| crystal | case | theory | remark | result |
|---|---|---|---|---|
| bare Ge(100), with buckled dimers (p(2×2)) | N atom (bonded to 3 H, and to Ge of the surface) of intact adsorbed NH3, coverage 0.78 per nm² | r2SCAN ΔSCF on r2SCAN+rVV10 geometries | - | core-level N 1s binding energy (from the vacuum level of the adsorbate-free surface, calibrated to one measured line) 406.17 eV |
| amorphous InGaZnO4 | reaction Zn-O + H2S → Zn-SH + H-O of one molecule with one Zn-O bond, at one 1.92 Å bond picked as typical, with the attacked Zn bonded to 4 O, and the leaving O to 1 Ga, 1 Zn and 1 In at angles of 110° and 113° to the bond | r2SCAN+rVV10 | this method missed its lab check on reaction energies; a learned potential made the glass; other bonds change too; the search is unsure in glasses with a metal | reaction energy (from the free gas and the empty glass, negative if favourable) 0.90 eV |
| GaSb:C (F-43m, N_C = 2.7×10²⁰ cm⁻³, 1.56% of Sb sites) | r2SCAN+rVV10 cell dimensions of the dopant-free crystal, periodic dopants in the neutral charge state, local point group -43m | r2SCAN meta-GGA | not checked against measurements | mean nearest-neighbor distance of C 2.077 Å; displacement of C from the lattice site 0.00 Å; mean nearest-neighbor distance of the replaced atom in the undoped host 2.643 Å |
| 16-formula-unit anatase TiO2 cell containing 1 substitutional In_Ti and 1 interstitial H_i | lowest-energy configuration found, zero stress, space group Pm, axes of the ideal anatase cell with a ≤ b | DFT (PBEsol) | not checked against measurements; includes local shifts around the defects | mean polar displacement of Ti along a 0.018 Å; mean polar displacement of Ti along b 0.000 Å; mean polar displacement of Ti along c 0.000 Å |
| Ga-Zn-O in the amorphous phase (Ga:Zn at. ratio 2:1) | O atom (bonded to 2 Ga and 1 Zn; 3.08 Å from the defect) at an O vacancy (charge +2; the missing O was bonded to 2 Ga and 1 Zn; nearest metals Ga at 2.3 Å, Ga at 2.5 Å, Ga at 2.6 Å, Zn at 3.1 Å and Ga at 3.4 Å) | HSE06 on r2SCAN geometries | such values missed their lab check; a learned potential made the glass | quadrupole coupling C_Q of ¹⁷O -6.26 MHz |
| m-ZrO2(010) with TiN(001) top and bottom electrodes and 5.5 additional O atoms per nm² | O atom (bonded to 1 B at 1.35 Å, 1 Zr at 1.97 Å and 1 Ti at 2.13 Å; bonded to the added B; 1.7 Å into the monoclinic ZrO2(010) from the electrode's outer plane) at interstitial B (1.2 Å outside the electrode's outer plane) in a stack | PBEsol ΔSCF on r2SCAN geometries | atoms' shifts narrowly missed their lab check; one small model of the interface; includes a wider rearrangement of the stack; the oxide's binding energies are probably too high | core-level O 1s binding energy (from the Fermi level, calibrated to one measured line) 531.66 eV |
| gaseous V(NtBu)H3 | name: (tert-butylimido)trihydridovanadium | ωB97M-V//ωB97X-D3(BJ) | spin-contaminated; lacks the spin-orbit correction | change in the cation's energy on relaxing from the neutral's geometry (the cation is rearranged) -3.97 eV |
| Cu diffusion along the coherent interface of Al(111) with Ti-terminated TiN(111) | near-coincidence 1:1 cell, rotated through 0°, TiN layer under -5.6% and -5.6% in-plane strain | RPBE | the same calculation in r2SCAN missed its lab check; an idealized interface | segregation energy from its most stable site in bulk Al (negative if bound) 0.01 eV |
| Eu-doped polar orthorhombic ZrO2 (Pca2₁) with Eu on 6.25% of cation sites and charge-compensating vacancies on 1.56% of O sites | unstressed, disorder represented by a single Zr30Eu2O63 quasirandom cell | r2SCAN+rVV10 | not checked against measurements | lattice constant a 5.278 Å; lattice constant b 5.090 Å; lattice constant c 5.127 Å |
| bixbyite indium oxide | Na substitutional on In, on In bonded to 6 O at 2.18 Å on average, magnetization 1 μB per cell at charge -1 and 0 μB per cell at charge -2 | HISS | one charge is never the lowest (negative U); the host also self-traps holes; from an extrapolated curve; such barriers missed their lab check, and real ones can be far lower | classical capture barrier from the configuration-coordinate curves (hole capture at charge -2) 0.08 eV |
| diffusion of the Si vacancy along the (114)[1-10] symmetric tilt grain boundary in C11b WSi2 | - | DFT (PBEsol) | not checked against measurements | migration barrier in the easiest direction minus the bulk's, plus the segregation energy -1.97 eV |
| β-Si3N4(0001) (6.0 NH2/nm², 6.0 NH/nm²) | C atom (in C4H13N2Si; bonded to N and 3 C) of the adsorbed product of the step N-SiH2(NHtBu)* + NH2 → N-SiH(NH2)(NHtBu)* + H (earlier: SiH2(NHtBu)2 binds at N-H and loses NHtBu as tBuNH2), adsorbed at an areal density of 0.67/nm² | r2SCAN on r2SCAN+rVV10 geometries | the product may have lower forms | Bader charge of C (ground state) 0.45 e; Bader charge of C (with the core hole, counting its charge) -0.68 e; adsorbate's gain of Bader electrons with the core hole (which overstates the charge transfer) 0.11 |